compound & symmetry & system & method & remark & result \\
\hline
WNbSi₂ & P4mm & - & DFT-LDA & - & N(E) within ~0.2 eV of E_F 0.430 states/eV per atom; mean Fermi velocity ⟨v_F⟩ 4.090 10⁵ m/s \\
AuAlS2 & P42/m & - & r2SCAN+D3(BJ) & - & volume per atom 24.8 Å³/atom \\
sodium gallate & R3̄m & - & GGA-PBEsol & - & lowest zone-centre optic mode frequency (negative when imaginary) 169.3 1/cm; average electronic part of the relative permittivity 3.562; zero-frequency electronic refractive index (directional average) 1.887; optical anisotropy Δn (n_e − n_o) -0.190 \\
ordered MgS₀.₈Te₀.₂ & I4̄m2 & +2.25% biaxial strain parallel to (001), zero out-of-plane strain & SevenNet-0 (machine-learned potential) & - & ΔE vs. the undeformed cell 7.529 meV atom⁻¹; average in-plane stress (σ_xx + σ_yy)/2 (tensile > 0) 2.065 GPa \\
Al₃NPAs & Imm2 & - & HSE06 hybrid DFT & - & computed VBM–CBM gap 1.21 eV \\
TiZnGa₂ & P4/mmm & - & AM05 & - & N(E) within ~0.2 eV of E_F 0.280 states/eV per atom; mean Fermi velocity ⟨v_F⟩ 6.745 10⁵ m/s \\
MgPb₂SnS₄ & C2/m & at 3 GPa & r2SCAN meta-GGA & without LO-TO splitting & highest-frequency Γ mode without LO–TO splitting 263 1/cm \\
K₃ScNb₂O₈ & P3̄m1 & - & GGA-PBEsol & - & m_h* (harmonic average over directions) 2.798 mₑ; modulus of rigidity (Hill average) 27.72 GPa; Hill-averaged Young's modulus 69.60 GPa; elastic constant C11 107.9 GPa; elastic constant C12 31.49 GPa \\